Calculated properties

Q: What does transition-state theory on r²SCAN-D4//ωB97M-V give for the gas-phase reaction SrCp2 + NH3 → SrCp(NH2) + CpH (remark: not checked against measurements; the saddle lies below the separated products; the barrier from the reactants' complex may be much higher)?
A: The log10 of the pseudo-first-order rate coefficient (s⁻¹) at 200 °C under 100 Pa of the co-reactant is -7.8, the log10 of the pseudo-first-order rate coefficient (s⁻¹) at 300 °C under 100 Pa of the co-reactant is -4.9 and the log10 of the pseudo-first-order rate coefficient (s⁻¹) at 400 °C under 100 Pa of the co-reactant is -2.8.